DFT results

Formula	Symmetry	Functional	a [Å]	Lattice parameter c [Å]	Density ρ [g/cc]	avg. NN distance rNN [Å]	Minimum distance from Co to its nearest neighbors [Å]	Maximum first-shell bond length around cobalt [Å]
CoHfNiSi2	I-4m2, No. 119	DFT-PBEsol	3.691	9.673	8.879	2.362	2.240	2.240